First-principles data

1. silicon vacancy close to the Si(111)/SiO2 interface, 4.0 Å into Si from interface 1, 4-fold Si-coordinated site: DFT-HSE06 (remark: one site in one model; one charge is only metastable; a nearby site is lower; a lower state of another sort isn't counted; this method missed its lab check) E_t − E_v (+1/0), a-SiO2 3.34 eV, separation between the amorphous SiO2 conduction-band edge and the +1/0 trap level, E_C − E_t 4.13 eV, thermodynamic transition level ε(-1/-2) relative to the Si valence band maximum 1.15 eV, (-1/-2) charge transition level below the CBM of Si -0.02 eV, E_t − E_v (-1/-2), a-SiO2 4.65 eV, separation between the amorphous SiO2 conduction-band edge and the -1/-2 trap level, E_C − E_t 2.83 eV